r2SCAN+rVV10 predicts that copper(111) on top of titanium dioxide (110) [P42/mnm], coincidence cell 4 has a minimum distance across the interface d_min of 2.03 Å and an interface dipole barrier of -0.177 eV. r2SCAN+rVV10 gives monolayer tin monoxide stacked on monolayer Mo0.5W0.5Te2 an interlayer adhesion energy of 13.1 meV/Å², an interlayer spacing of 3.96 Å and an interfacial dipole step ΔV of -0.0107 eV. r2SCAN+rVV10 predicts that tantalum diboride (0001) on top of Ag2ZnSiS4(010), coincidence cell 2 has a minimum distance across the interface d_min of 2.45 Å and an interface dipole barrier of -0.00804 eV. r2SCAN+rVV10 gives vanadium phosphide (10-10) on top of SrAu2O4(101) (remark: this method failed a lab check: work of separation) a work of separation of 2.41 J/m2. r2SCAN+rVV10 predicts that P6/mmm NbB2(11-20) on Pnma Ca2GeO4(100) (remark: this method failed a lab check: work of separation) has a work of separation of 1.44 J/m2. r2SCAN with HSE06 band edges gives Pd2Ge on top of Cd2SeTe(001) (remark: this method failed a lab check: a barrier's change between two contacts on one III–V crystal; this method failed a lab check: a barrier's change between two nitrides or other such compounds on Si or Ge) an n-type barrier height of 0.103 eV and a p-type barrier height of 0.993 eV. r2SCAN+rVV10 predicts that indium(101) on top of palladium diarsenide (110), coincidence cell 4 has a work of separation of 1.54 J/m2, a minimum distance across the interface d_min of 2.66 Å and a contact potential difference Φ(In) − Φ(PdAs2) of -0.818 eV. r2SCAN+rVV10 gives Pnma NiGe(001) on I41/a HfGeO4(001) (remark: this method failed a lab check: work of separation) a work of separation of 0.727 J/m2. r2SCAN+rVV10 gives NbGa3(001) on top of titanium dioxide (112) [I41/amd] a minimum distance across the interface d_min of 2.07 Å and an interface dipole barrier of -0.987 eV. r2SCAN+rVV10 gives holmium monosulfide (100) on top of TaIr3(100) a work of separation of 3.50 J/m2, a minimum distance across the interface d_min of 2.63 Å and a contact potential difference Φ(HoS) − Φ(TaIr3) of -2.69 eV. DFT (r2SCAN) predicts that La2NiGaSi2 in Imm2 has a net magnetic moment μ of 0.0 Bohr magnetons per atom. r2SCAN+rVV10 with HSE06 band edges gives monolayer tungsten sulfoselenide stacked on monolayer bismuth selenide (remark: this method failed a lab check: barrier for holes) a barrier height for holes going from Bi2Se3 to WSeS of -0.391 eV. r2SCAN+rVV10 with HSE06 band edges predicts that the bcc tungsten(110)/Ba2ZnAs2(010) contact (remark: this method failed a lab check: a barrier's change between two metals on one substrate) has an n-type barrier height of 0.0774 eV and a p-type barrier height of 1.04 eV. r2SCAN+rVV10 gives hafnium tritelluride (001) on top of zinc orthostannate (001) [spinel (100)] a minimum distance across the interface d_min of 2.80 Å and an interface dipole barrier of -0.566 eV. r2SCAN+rVV10 predicts that bismuth scandate (010) on top of germanium(110) has a work of separation of 1.35 J/m2, a minimum distance across the interface d_min of 1.83 Å and an interface dipole barrier of -1.08 eV. a dielectric-dependent hybrid+SOC gives SrTi0.75Ge0.25O3/silver tantalate on a (001) SrTi0.75Ge0.25O3 substrate (remark: this method failed a lab check: barrier for electrons) a barrier height for electrons going from SrTi0.75Ge0.25O3 to AgTaO3 of 0.0330 eV. r2SCAN+rVV10 predicts that Pnma NiSi(001) on Pm-3m Na3OCl(100) (remark: this method failed a lab check: work of separation) has a work of separation of 2.01 J/m2. r2SCAN+rVV10 predicts that molybdenum(110) bonded to Ti-terminated titanium aluminum carbide 312 (0001) (312 MAX type) has a work of separation of 4.87 J/m2, a W_adh (upper limit 2 × metal surface energy) of 4.87 J/m2, a Young contact angle θY of 63.6 degrees and an interfacial separation of 2.46 Å. r2SCAN+rVV10 predicts that ruthenium aluminide (111) on top of hafnium disulfide (0001) has a minimum distance across the interface d_min of 2.17 Å and an interface dipole barrier of -0.517 eV. r2SCAN+rVV10 with HSE06 band edges gives Pnma GeSe(100) on Fdd2 Ba3P4(010) a barrier height for holes going from GeSe to Ba3P4 of -0.307 eV and a barrier height for electrons going from Ba3P4 to GeSe of -0.0455 eV. DFT (r2SCAN) predicts that G-phase Ta6Co16Si7 has a K0 of 244 GPa. r2SCAN+rVV10 with HSE06 band edges predicts that I-42d ZnGeAs2(110) on Pa-3 SrN2O6(110) has a barrier height for holes going from ZnGeAs2 to SrN2O6 of 4.47 eV and a barrier height for electrons going from SrN2O6 to ZnGeAs2 of -0.291 eV. r2SCAN+rVV10 with HSE06 band edges gives the aluminum phosphide (110)/hafnium silicate (101) heterojunction a barrier height for holes going from AlP to HfSiO4 of 3.06 eV and a barrier height for electrons going from HfSiO4 to AlP of -1.96 eV. r2SCAN+rVV10 predicts that Fm-3m Ag(100) on R-3m Ca2AsI(10-14), fit 3 has a minimum distance across the interface d_min of 2.61 Å and an interface dipole barrier of 1.06 eV.